formula; space group; theory; energy above hull [meV/atom]; cohesive energy [eV/atom]; density [g/cm³]
Cs2 H6 Na1 V1; P-3m1, no. 164; r²SCAN; 55; 2.34; 2.84